At the MACE-MPA-0 (machine-learned potential) level, TiGe2O6 [C222, No. 21] shows an energy of formation of -2.2 eV per atom.